Computed values

rhombohedral GeSe (space group R3m), no spin
functional: r2SCAN+rVV10
ΔHf: -0.19 eV atom⁻¹
experimental value: GeSe (Pnma): formation enthalpy -50.3 kJ/mol (298.15 K)

monoclinic Ho2Fe2Ge2C (space group No. 12)
functional: r2SCAN
remark: 4f moments left out
magnetization M: 0.00 μ_B/atom

rhombohedral CuSnO3 (space group No. 167)
functional: r2SCAN+rVV10
ΔHf: -1.32 eV atom⁻¹

orthorhombic BiGa2OF7 (space group No. 44)
functional: r2SCAN
magnetization M: 0.00 μ_B/atom